First-principles data

## Ge₂TeS in P2₁/m, #11
r²SCAN results
computed smallest direct gap: 0.86 eV